Calculated properties

At the HSE06 level, an Au interstitial in rhombohedral BTO (remark: a lower state may be missing; spin-orbit coupling matters here, and is left out; less sure for a partly filled d or f shell; the host's gap is unsure; this method missed its lab check) shows a (3+/+) thermodynamic transition level above the valence band edge of 2.34 eV and a (3+/+) thermodynamic transition level below the conduction band edge of 1.81 eV.
At the HSE06 on r2SCAN geometries level, a Zn atom (bonded to 4 O; 3.54 Å from the defect) at interstitial H (charge -1; as H on metal; nearest metals Zn at 1.6 Å, Zn at 1.8 Å, Zn at 3.1 Å, Zn at 3.2 Å and Ga at 3.3 Å) in amorphous Ga-Zn-O with Ga:Zn = 1:5 (remark: such values missed their lab check; a learned potential made the glass; usually not the lowest form at this charge; the sign means little, as η is near 1) shows a ⁶⁷Zn quadrupolar coupling constant C_Q of 18.2 MHz.
According to transition-state theory with Eckart tunneling on r2SCAN-D4//ωB97X-D3(BJ), the gas-phase ligand exchange Sc(acac)3 + BH3 → ScH(acac)2 + BH2OC(CH3)(CHC(CH3)(O)) (acac: acetylacetonate) (remark: not checked against measurements) has a log10 rate constant (cm3 molecule-1 s-1, 100 °C, high-P limit) of -27.9, a log10 rate constant (cm3 molecule-1 s-1, 200 °C, high-P limit) of -25.0, a log10 rate constant (cm3 molecule-1 s-1, 300 °C, high-P limit) of -23.1 and a log10 rate constant (cm3 molecule-1 s-1, 400 °C, high-P limit) of -21.7.
At the r²SCAN level, a Ga atom (bonded to 4 O; 3.76 Å from the defect) at an O vacancy (charge +2; the missing O was bonded to 2 In and 1 Ga; nearest metals In at 2.1 Å, Ga at 2.2 Å, In at 2.5 Å, In at 2.9 Å and In at 3.1 Å) in amorphous In-Ga-O with In:Ga = 1:2 (remark: not checked against measurements; a learned potential made the glass; includes a lasting rearrangement of the glass; without the cell's charged background, about 0.2 eV higher per unit of positive charge; with the core hole its sign may differ) shows a Ga 1s binding energy shift in the initial-state approximation, relative to the Ga mean in the pristine film of 0.15 eV and a Ga 1s binding energy shift without final-state effects, relative to the same atom in the absence of the defect of -0.03 eV.